Simulation summary

[DFT (r2SCAN)] GaP (100) with a ZrRu overlayer: interfacial energy σ = 0.33 J/m2
[DFT (r2SCAN)] InGaP₂ (001) with a ZrSi₂ overlayer: interfacial energy σ = -0.55 J/m2
[r²SCAN+rVV10 with HSE06 band edges] Au (111) bonded to GaN (11−20): electron Schottky barrier = 1.40 eV [measured: Au on GaN: Schottky barrier for electrons 0.9 eV (chemically cleaned, air-exposed surface, SXPS)]
[r²SCAN with HSE06 band edges] InAlAs₂ (001) with a Pd₃Pb overlayer (remark: this method failed its lab check): electron Schottky barrier = 0.61 eV, hole Schottky barrier = 0.75 eV
[DFT (r2SCAN)] Si(001)/NiSi(212) heterointerface with B atoms occupying Si sites, at a coverage of 1.69 × 10¹⁴ atoms cm⁻² (remark: the contact is strongly strained; an idealized interface; this method failed its lab check): solute segregation energy ΔE_seg referenced to a bulk-like site in Si = -0.46 eV, E(solute at interface) − E(solute in bulk NiSi) = -0.92 eV, partitioning energy (bulk NiSi minus bulk Si) = 0.46 eV
[r²SCAN+rVV10] TmTl (111) (Pm-3m)/YOF (0001) (R-3m) stack: shortest film–substrate distance = 2.25 Å, interface dipole barrier = 1.16 eV
[r²SCAN+rVV10 with HSE06 band edges] BAsO₄ (100) (I-4) grown on La₂SiO₅ (010) (P2₁/c): hole barrier from BAsO₄ into La₂SiO₅ = -2.45 eV, electron barrier from La₂SiO₅ into BAsO₄ = -1.95 eV
[DFT (r2SCAN)] CrNi in contact with a-HfSiO₄ (remark: a learned potential made the glass): work function of the separated electrode = 4.319 eV, unrelaxed work of separation = 1.288 J/m2
[HSE06+SOC] In₀.₂₅Al₀.₁₈₇₅Ga₀.₅₆₂₅P–Al₀.₅Ga₀.₅As heterointerface (substrate: GaAs(001)): electron barrier from In₀.₂₅Al₀.₁₈₇₅Ga₀.₅₆₂₅P into Al₀.₅Ga₀.₅As = 0.182 eV, hole barrier from In₀.₂₅Al₀.₁₈₇₅Ga₀.₅₆₂₅P into Al₀.₅Ga₀.₅As = -0.214 eV, calculated band gap Eg of In₀.₂₅Al₀.₁₈₇₅Ga₀.₅₆₂₅P = 1.988 eV, calculated band gap Eg of Al₀.₅Ga₀.₅As = 1.956 eV
[r²SCAN+rVV10 with HSE06 band edges] In (101) bonded to BaO-ended BaSnO₃ (001): electron Schottky barrier = -0.64 eV
[r²SCAN+rVV10 with HSE06 band edges] TiN (001) bonded to LiF (001): electron Schottky barrier = 4.40 eV
[DFT (r2SCAN)] crystalline Hf₃Sc in contact with a-Al₂O₃ (remark: a learned potential made the glass): work function of the separated electrode = 4.109 eV, unrelaxed work of separation = 4.039 J/m2
[r²SCAN+rVV10 with HSE06 band edges] As₂Te₃ (100) (C2/m) grown on BaTiO₃ (100) (P4mm): hole barrier from As₂Te₃ into BaTiO₃ = 2.05 eV, electron barrier from BaTiO₃ into As₂Te₃ = -0.57 eV
[dielectric-dependent PBE0] film of a-B₀.₈Nb₀.₂O₁.₇ on Si (remark: a learned potential made the glass; this method failed its lab check): calculated gate dielectric bandgap = 7.408 eV
[r²SCAN with HSE06 band edges] YSb on 3C-SiC(110) (remark: this method failed its lab check): electron Schottky barrier = 0.61 eV, hole Schottky barrier = 1.61 eV
[r²SCAN+rVV10] P4/mmm TiAlN2(001) [rock salt (100)] on Fm-3m GeTe(100): shortest film–substrate distance = 2.87 Å, interface dipole barrier = -2.22 eV